| compound | system | functional | remark | enthalpy relative to the separated reactants at 298 K [kJ/mol] |
|---|---|---|---|---|
| product complex of the gas-phase reaction Zr(N(CH3)2)4 + HOSiH2OSiH2OH → Zr(OSiH2OSiH2OH)(N(CH3)2)3 + HN(CH3)2 | singlet; second reactant: a molecular model of a pair of neighbouring silanols; surface modeled: silica | r2SCAN-D4//ωB97X-D3(BJ) | not checked against measurements | -193.8 |
| the reactant complex of the gas-phase reaction CH3CH2SH + Si(OH)3(Si(OH)3) → SiH(OH)3 + Si(OH)3(SCH2CH3) | singlet; second reactant: a molecular model of an oxygen vacancy, which is an Si-Si bond; surface modeled: silica | ωB97M-V//ωB97X-D3(BJ) | not checked against measurements | -26.5 |
| reactant complex (RC) of the protolysis RhCl(PF3)2(g) + N2H4(g) → Rh(NH2NH)(PF3)2(g) + HCl(g) | singlet | ωB97M-V//ωB97X-D3(BJ) | not checked against measurements | -158.1 |
| reactant complex (RC) of the protolysis CoCl2(g) + HI(g) → CoClI(g) + HCl(g) | quartet | PW6B95-D3(BJ)//ωB97X-D3(BJ) | not checked against measurements | -39.8 |
| reactant complex (RC) for the ligand-exchange reaction TaI5 + AlCl3 → TaClI4 + AlCl2I in the gas phase | singlet | ωB97M-V//ωB97X-D3(BJ) | not checked against measurements | -58.3 |
| complex between the products Pt(CH2CHCH2)(HCOO) and CH3CHCH2 of the gas-phase Pt(CH2CHCH2)2 + HCOOH protolysis | singlet | ωB97M-V//ωB97X-D3(BJ) | not checked against measurements | -61.1 |
| product complex of the gas-phase silylation RuCp2 + SiH4 → Ru(SiH3)Cp + CpH | singlet | r2SCAN-D4//ωB97X-D3(BJ) | not checked against measurements | 35.0 |
| the product complex of the gas-phase ligand exchange Co(CH2CHCH2)(CO)3 + SiH2Cl2 → CoH(CO)3 + SiHCl2CH2CHCH2 | singlet | r2SCAN-D4//ωB97X-D3(BJ) | not checked against measurements | -36.7 |